Computed values

r²SCAN run on BaSrBiSbO6 (Cm) finished: cell length a = 10.30 angstrom, lattice constant b = 5.981 angstrom, unit-cell parameter c = 6.043 angstrom, theoretical density = 7.093 g/cm3, mean distance to the closest neighbouring atom = 2.151 angstrom, conventional unit cell angle β = 125.0 deg
GGA-PBEsol run on TaZr2TiN4 (Pmm2) finished: B_0 = 291 GPa
r²SCAN run on IrAl5 (Pmmm) finished: V/N = 14.9 Å³ per atom
r²SCAN+rVV10 run on CeFeGe3 (I4mm), external pressure of 2.5 GPa (remark: doubtful: the average over energy may be far from the value at the Fermi level itself, and can even change the other way) finished: electronic density of states near the Fermi level (within about 0.2 eV) = 0.807 states/eV per atom
PET-OMat-S (machine-learned potential) run on YSi2NbO8 (I-4m2) finished: G_VRH = 87.54 GPa, Hill-averaged Young's modulus = 228.0 GPa, elastic stiffness constant C11 = 351.6 GPa, elastic stiffness constant C12 = 55.51 GPa, elastic stiffness constant C13 = 127.9 GPa, elastic stiffness constant C33 = 438.7 GPa
GGA-PBEsol run on ordered TiPtNiIn0.5Al0.5 (P-4m2), external pressure of 9 GPa finished: wavenumber of the lowest-lying optical phonon at the Brillouin zone centre (negative if imaginary) = 78.75 cm-1
HSE run on magnesium hexafluorotitanate (MgTiF6) (Fm-3m) finished: theoretical E_gap = 6.84 eV
r²SCAN run on ScAl3N4 (Amm2), at 20 GPa finished: wavenumber of the lowest-lying optical phonon at the Brillouin zone centre (negative if imaginary) = 161.5 cm-1, directionally averaged lattice thermal conductivity κ_L at 300 K = 91.63 W/(m·K), Tr(κ_L)/3 at 300 K with zero isotopic mass variance = 91.71 W/(m·K)